Calculated properties

formula; case; functional; remark; Arrhenius activation energy of the gaseous product's desorption step, 250 °C [eV]; log10 of the rate coefficient for desorption of the gaseous product in s⁻¹ at 250 °C
methyl-functionalized amorphous SiO2 (model of SiOCH) with 2.8 Si-CH3/nm² and 1.4 OH/nm²; reaction O-H* + Hf(NEtMe)4 → O-Hf(NEtMe)3* + HNEtMe (Hf(NEtMe)4 = tetrakis(ethylmethylamido)hafnium), 1.45 nm² cell, gas at 10 Pa; transition-state theory on optB88-vdW//r2SCAN+rVV10; "not checked against measurements; an upper limit; one patch of a glass that a learned potential made; the slab may have a lower form"; 1.05; 7.4